compound & space group & case & theory & remark & Hf-177 isotropic HFCC [MHz] & ¹⁷⁷Hf dipolar HFC A_dip (A∥ = A_iso + 2A_dip) [MHz] \\
\hline
o-hafnium(IV) oxide & No. 29 & N–H complex (N_O–H_i), charge +1, spin 1/2, on the O site with 3 Hf at a mean 2.10 Å, about C1 symmetry, nucleus: Hf with 6 O at 2.03 to 2.25 Å and 1 N at 2.22 Å, 2.22 Å from the atom with the most spin & DD-PBE0 on HSE06 geometries & this charge is never the stable one; the electron may be partly the host's own; the isotropic part lacks core polarization & -7.20 & 0.83 \\